Computed values

When the (10-10) surface of wurtzite ZnO (P63mc) (11.2 Å film) is calculated with HSEsol, the electron affinity (EA) is 4.62 eV. As measured, it has an electron affinity of 4.6 eV (single crystal, (10-10) face, sputtered and annealed, extrapolated to time zero after annealing, ARUPS). We ran DFT (LDA) on a (11-20)-oriented thallium indium disulfide-III surface (P63/mmc, #194) (9.6 Å film) (remark: doubtful: it includes the strain energy of another functional's geometry) and found that its surface energy is 0.61 J/m². When a (110)-oriented CoNiAl2 surface (P4/mmm, #123) (6.0 Å film) is calculated with DFT-PBEsol, the average distance from each atom to its closest neighbor is 2.426 angstrom, the z_max − z_min of the slab's atomic positions is 4.207 angstrom and the minimum nearest-neighbour distance is 2.383 angstrom. We ran r2SCAN+rVV10 on a neutral C vacancy defect (Vac_C) (site 1 of 2) in 4H-silicon carbide (32-atom cell, C-rich) (remark: doubtful: it includes the strain energy of another functional's geometry) and found that its formation energy E_f is 4.86 eV.